Calculated properties

revTPSS predicts that niobium indium carbide MAX phase has a density of states within about 0.2 eV of the Fermi level of 0.439 states/eV per atom.